Computed values

Task: estimate the r²SCAN+rVV10//rev-vdW-DF2 result for *MoO(OH)Br2 → *MoOBr2 + *OH on the Si-terminated (110) facet of Mo3Si (remark: the same calculation in rev-vdW-DF2 missed its lab check).
Answer: reaction barrier measured from the adsorbed reactant 0.39 eV

Task: estimate the HSE06 on r²SCAN geometries result for an O atom (bonded to 2 In and 1 Ga at 1.83 to 2.22 Å) in a-In-Ga-O (cation ratio In:Ga = 2:1) (non-defective cell, melt-quench realization 1) (remark: such values missed their lab check; a learned potential made the glass).
Answer: C_Q (e²qQ/h) of ¹⁷O 4.95 MHz